First-principles data

Pt5Se6Te4 in P3m1, +1.5% uniaxial strain along [11-20] | r2SCAN+D3(BJ) | lattice constant a: 3.877 Å | lattice constant c: 25.24 Å | density: 9.809 g/cm³ | mean distance to the nearest neighbour: 2.581 Å | shortest distance from Pt to its first shell of neighbours: 2.544 Å | longest distance from Pt to its first shell of neighbours: 2.651 Å
Ag3NiCu2Sn2 in Amm2 | DFT-HSE06 | volume: 16.5 Å³/atom
TiZn2Si in P4/mmm, (001) biaxial strain, ε = +1% | SOGGA (remark: without LO-TO splitting) | top optical phonon: 336 cm-1
NaAlS2 in R-3m | PET-OMAD-S (machine-learned potential) | volume: 17.8 Å³/atom
RuRh3Al4 in P4/mmm | DFT-PBEsol (remark: without LO-TO splitting) | top optical phonon: 411 cm-1
Y2FeZnC in P4/mmm | optB86b-vdW | energy of formation: -0.42 eV/atom
pyrochlore La2Hf2O7 | DFT-r2SCAN (remark: without LO-TO splitting) | top optical phonon: 756 cm-1; vs observed: highest zone-centre phonon = 755 cm⁻¹ (pyrochlore, powder, highest Raman-active mode, F2g, Raman spectroscopy)
Mg2TiO4 in Pbam | r2SCAN-L | volume: 10.2 Å³/atom
ScW2Al4 in I4/mmm | DFT-PBEsol | bulk modulus: 154 GPa
Al2NP in P3m1 | DFT-PBEsol | lowest optical phonon at the zone centre (negative if imaginary): 62.32 cm⁻¹
Zr2Ti2GeSi in P4mm | DFT-r2SCAN | lowest optical phonon at the zone centre (negative if imaginary): 132.9 cm⁻¹
AgAl7 in P4/mmm | HSEsol | calculated band gap: 0.00 eV